formula & system & theory & result \\
\hline
cubic aluminum phosphide & As at an interstitial site & DD-RSH-CAM & As–P nearest-neighbour bond length for charge +1 2.27 Å; As–P nearest-neighbour bond length for charge 0 2.27 Å; As–Al nearest-neighbour bond length for charge -1 2.28 Å \\
zinc-blende gallium phosphide & As-for-Ga substitution & DD-RSH-CAM & As–P nearest-neighbour bond length for charge -1 2.39 Å; off-centre displacement of the As atom at charge -1 0.82 Å \\